r2SCAN molecular dynamics gives the recoil ejection of F from the surface of AlN(0001), with NH2 on three in four of the top Al atoms and NH3 on the rest, then modified (NH2 replaced by F: 1.0 per nm²) (kick along the outward normal to the F atom, which has 1 F-Al bond to the surface and lies 0.80 Å below the highest atom, 1.00 nm² cell at 0 K, one trajectory after a recoil of 9.106 eV) a force pulling the F back (at 5.73 fs) of 2.51 eV/Å, a force pulling the F back (at 11.92 fs) of 1.97 eV/Å, a force pulling the F back (at 17.45 fs) of 1.63 eV/Å, a force pulling the F back (at 24.54 fs) of 1.43 eV/Å, a force pulling the F back (at 30.85 fs) of 1.20 eV/Å and a force pulling the F back (at 38.91 fs) of 0.95 eV/Å.